Computed values

With r²SCAN, we obtain for Pt2Fe5Mn [Pmmm] an average DOS within approximately ±0.2 eV of the Fermi level of 0.530 states/eV per atom, a DOS spin polarization near E_F of -45.90 % and a max. atomic spin moment m_s of 3.837 μB. Calculations on scandium arsenide [Pm-3m] (in the ScSb lattice) with mBEEF yield an average DOS within approximately ±0.2 eV of the Fermi level of 0.567 states/eV per atom.